Computed values

Nb(N(CH3)2)3 adsorbed on NbSi2(10-12) terminated by a plane of Si atoms | optB88-vdW//rev-vdW-DF2 (remark: the same calculation in rev-vdW-DF2 missed its lab check) | formation energy (against Nb(s), CH4(g), NH3(g) and H2(g)): 2.21 eV
single N-for-O substitution in a low-density model of amorphous InGaZnO4 at 5.53 g/cm³, mean over sites, Fermi level at the conduction band minimum, against ½N2 and ½O2 | HISS (remark: a learned potential made the glass; not checked against measurements, and a related check on crystals missed) | formation energy (charge +1): 6.12 eV | formation energy (charge -1): 3.64 eV
fluorine substituting for oxygen in amorphous indium gallium zinc oxide (In:Ga:Zn = 10:1:1), at an O site originally bonded to In at 2.09 Å, In at 2.15 Å, In at 2.26 Å, In at 2.42 Å, Fermi level at the conduction band minimum, against ½F2 and ½O2 | HSE06 (relaxed in HSE06) (remark: a learned potential made the glass; not checked against measurements; one site in one model) | formation energy (charge +1): -1.38 eV
NH2 adsorbed on Ir(111) precovered with 1.2 (MeCp) per nm², 1.61 nm² cell | rev-vdW-DF2 (remark: this method missed its lab check on clean surfaces) | formation energy (against NH3(g) and H2(g)): -0.31 eV
SiH2I adsorbed on Si-terminated CoSi2(111) precovered with 6.3 I per nm², 1.12 nm² cell | r2SCAN+rVV10//rev-vdW-DF2 (remark: the same calculation in rev-vdW-DF2 missed its lab check on clean surfaces) | formation energy (against SiH4(g), HI(g) and H2(g)): -1.24 eV | change in adsorption energy from the clean surface (positive if weaker): 0.72 eV
atomic H adsorbed on Ru(0001) precovered with 2.0 tmm per nm², 1.02 nm² cell, tmm: trimethylenemethane | r2SCAN+rVV10//rev-vdW-DF2 (remark: the same calculation in rev-vdW-DF2 missed its lab check on clean surfaces) | formation energy (against H2(g)): -0.73 eV | change in adsorption energy from the clean surface (positive if weaker): 0.00 eV
acac adsorbed on Rh(111), acac: acetylacetonate | rev-vdW-DF2 (remark: this method missed its lab check) | formation energy (against CH4(g), H2O(g) and H2(g)): 4.12 eV
amorphous gallium zinc oxide (1:5 Ga:Zn) with one O replaced by N, at an O site originally bonded to Ga at 1.81 Å, Zn at 1.86 Å, Zn at 1.92 Å, Fermi level at the conduction band minimum, against ½N2 and ½O2 | HSE06 hybrid DFT (remark: a learned potential made the glass; not checked against measurements, and a related check on crystals missed; a single hole may be bound too weakly; one site in one model) | formation energy (charge 0): 4.52 eV
Ru(CO)2(ads) on RuAl(100) with Al termination | RPBE//rev-vdW-DF2 (remark: the same calculation in rev-vdW-DF2 missed its lab check) | formation energy (against Ru(s), CH4(g), H2O(g) and H2(g)): 2.64 eV
cyclo[CCHCH(O)CHCH]* on W(110) | rev-vdW-DF2 (remark: this method missed its lab check; some starts fell apart, so it may be short-lived) | formation energy (against H2O(g), CH4(g) and H2(g)): 3.70 eV
CH3CHC(ads) on the mixed Mo–Si termination of tetragonal MoSi2(110) | RPBE//rev-vdW-DF2 (remark: the same calculation in rev-vdW-DF2 missed its lab check) | formation energy (against CH4(g) and H2(g)): 3.00 eV
CH3N(CH2)CH2CH2N(CH3)CH3 adsorbate on the Al/Co-terminated CoAl(110) facet | r2SCAN+rVV10//rev-vdW-DF2 (remark: the same calculation in rev-vdW-DF2 missed its lab check; the slab's lower magnetic state isn't used) | formation energy (against CH4(g), NH3(g) and H2(g)): 5.22 eV
MoHCp adsorbed on Mo(321) | r2SCAN+rVV10//rev-vdW-DF2 (remark: the same calculation in rev-vdW-DF2 missed its lab check) | formation energy (against Mo(s), CH4(g) and H2(g)): 3.45 eV
CCC adsorbed on Si-terminated IrSi(011) (axes b < a < c) | optB88-vdW//rev-vdW-DF2 (remark: the same calculation in rev-vdW-DF2 missed its lab check) | formation energy (against CH4(g) and H2(g)): 6.38 eV
adsorbed PF2O on Pt(111) | r2SCAN+rVV10//rev-vdW-DF2 (remark: the same calculation in rev-vdW-DF2 missed its lab check) | formation energy (against H2O(g), PH3(g), HF(g) and H2(g)): -3.14 eV
interstitial fluorine in amorphous indium gallium zinc oxide (In:Ga:Zn = 1:3:6), at a site where it rests at charge -1 as a fluoride ion, with F bonded to Zn at 1.97 Å, Zn at 2.23 Å, In at 2.27 Å, Fermi level at the conduction band minimum, against ½F2 | HSE06 hybrid DFT (remark: a learned potential made the glass; not checked against measurements; one site in one model) | formation energy (charge -1): -3.05 eV
Ta(N(CH3)2)3(NH3) adsorbed on N-terminated ε-TaN(10-11) | r2SCAN+rVV10//rev-vdW-DF2 (remark: the same calculation in rev-vdW-DF2 missed its lab check) | formation energy (against Ta(s), CH4(g), NH3(g) and H2(g)): 1.27 eV
N on O's site in amorphous Ga-Zn oxide (Ga:Zn = 1:1), at an O site originally bonded to Ga at 1.83 Å, Ga at 1.84 Å, Zn at 1.98 Å, Fermi level at the conduction band minimum, against ½N2 and ½O2 | HISS (remark: a learned potential made the glass; not checked against measurements, and a related check on crystals missed; one site in one model) | formation energy (charge +1): 7.96 eV | formation energy (charge -1): 2.94 eV
surface-bound W(OH)F4 on silicon-terminated tetragonal WSi2(112) | rev-vdW-DF2 (remark: this method missed its lab check; some starts fell apart, so it may be short-lived) | formation energy (against W(s), HF(g), H2O(g) and H2(g)): -3.44 eV
interstitial F in non-crystalline In-Ga oxide of metal ratio In:Ga = 2:1, at a site where it rests at charge -1 as a fluoride ion, with F bonded to Ga at 1.87 Å, In at 2.24 Å, Fermi level at the conduction band minimum, against ½F2 | r2SCAN meta-GGA (remark: a learned potential made the glass; not checked against measurements; one site in one model) | formation energy (charge -1): -2.91 eV
adsorbed CH2NH2 on Al-terminated θ-CuAl2(001) | rev-vdW-DF2 (remark: this method missed its lab check) | formation energy (against CH4(g), NH3(g) and H2(g)): 0.30 eV
ScCp adsorbed on Al/Sc-terminated Al3Sc(111) precovered with 13.8 Al per nm², 1.16 nm² cell | r2SCAN+rVV10//rev-vdW-DF2 (remark: the same calculation in rev-vdW-DF2 missed its lab check on clean surfaces) | formation energy (against Sc(s), CH4(g) and H2(g)): 4.45 eV | change in adsorption energy from the clean surface (positive if weaker): 0.38 eV
Al(CH3CH(CH2)CH3) adsorbed on Al/Ir-terminated IrAl(110) | rev-vdW-DF2 (remark: this method missed its lab check) | formation energy (against Al(s), CH4(g) and H2(g)): 0.51 eV
interstitial hydrogen in amorphous indium gallium zinc oxide (In:Ga:Zn = 4:1:1), mean over 6 sites with 2 In + 1 Zn around the hydroxyl's O, Fermi level at the conduction band minimum, against ½H2 | HSE06 hybrid DFT (remark: a learned potential made the glass; not checked against measurements) | formation energy (charge +1): -0.99 eV
peroxide defect formed by hole self-trapping (charge state +2) in amorphous In-Ga-Zn-O (In:Ga:Zn = 1:1:2), on atoms within a few Å of an O site at the top of the valence band, originally bonded to Zn at 1.93 Å, Zn at 1.97 Å, Zn at 1.98 Å, Zn at 2.04 Å, Fermi level at the conduction band minimum, against the perfect film | HISS (remark: a learned potential made the glass; not checked against measurements, and a related check on crystals missed; one site in one model) | formation energy (charge +2): 4.45 eV
CH3CH2C on CsCl-type RuSi(110) terminated by both Ru and Si | rev-vdW-DF2 (remark: this method missed its lab check) | formation energy (against CH4(g) and H2(g)): 2.44 eV
adsorbed CNHC on Ni(111) | r2SCAN+rVV10//rev-vdW-DF2 (remark: the same calculation in rev-vdW-DF2 missed its lab check) | formation energy (against CH4(g), NH3(g) and H2(g)): 4.72 eV
chlorine substituting for oxygen in amorphous indium gallium zinc oxide (In:Ga:Zn = 2:1:1), at an O site originally bonded to Ga at 1.86 Å, Ga at 1.88 Å, Zn at 2.10 Å, In at 2.14 Å, Fermi level at the conduction band minimum, against ½Cl2 and ½O2 | HSE06 hybrid DFT (remark: a learned potential made the glass; not checked against measurements; one site in one model) | formation energy (charge +1): 2.74 eV | formation energy (charge -1): 5.41 eV
CH3C(C)CH/γ-TiAl(110) (Al-terminated) | r2SCAN+rVV10//rev-vdW-DF2 (remark: the same calculation in rev-vdW-DF2 missed its lab check; the slab's lower magnetic state isn't used) | formation energy (against CH4(g) and H2(g)): 4.18 eV
an O vacancy near the interface of amorphous HfO2 on amorphous InGaZn4O7, 1.8 Å into the amorphous InGaZn4O7 from interface 1, at a site bonded to 1 Ga + 1 In + 2 Zn, Fermi level at the VBM of amorphous InGaZn4O7, against O2 molecules | HSE06 hybrid DFT (remark: one site in one model; a lower structure may be missing; not checked against measurements) | formation energy (charge +2): -2.78 eV
CH3CNCH3 adsorbed on Al/Rh-terminated RhAl(110) | RPBE//rev-vdW-DF2 (remark: the same calculation in rev-vdW-DF2 missed its lab check) | formation energy (against CH4(g), NH3(g) and H2(g)): 3.74 eV
adsorbed CH3CH(CH2)NC(CH3)O on Co(0001) | RPBE//rev-vdW-DF2 (remark: the same calculation in rev-vdW-DF2 missed its lab check) | formation energy (against CH4(g), NH3(g), H2O(g) and H2(g)): 6.37 eV